DFT results

Compound, Case, Theory, Remark, Result
the gas-phase dissociative ionization e⁻ + PtH → Pt⁺ + H + 2 e⁻, -, r2SCAN-D4//ωB97X-D3(BJ), not checked against measurements, thermochemical reaction threshold ΔE(0 K) 12.72 eV
amorphous InGaZnO₄ with a low mass density of 4.75 g cm⁻³, "In atom (with a share of the trapped electrons; neighbours O at 2.03, 2.12 and 2.18 Å; nearest metal Ga at 2.83 Å; 3.03 Å from the defect) at interstitial H (charge -1; as a hydroxyl; nearest metals Ga at 2.6 Å, In at 2.9 Å, In at 3.0 Å, Ga at 3.8 Å and Zn at 3.8 Å)", LAK ΔSCF on r2SCAN geometries, "not checked against measurements; a learned potential made the glass; metals trap two of the electrons, and in HSE06 such forms are almost never as stable as charge +1; without the cell's charged background, about 0.2 eV higher per unit of positive charge", "EB(In 3d) − ⟨EB(In 3d, defect-free film)⟩ -0.59 eV"
Ru* on Ru(0001) in the presence of 9.8 preadsorbed O* per nm², slab cell with a surface area of 1.02 nm², rev-vdW-DF2, "the layer rearranges into a higher form than its reference, and a lower one may exist", shortest adsorbate-surface Ru-Ru bond length 2.31 Å
gaseous BH3(PH3)⁻, "doublet, in loosely held pieces, anion of: trihydrido(phosphine)boron", ωB97X-D3(BJ), the ion is at best metastable, B partial atomic charge (Hirshfeld) -0.23 e; Hirshfeld spin population ρ_spin(B) 0.16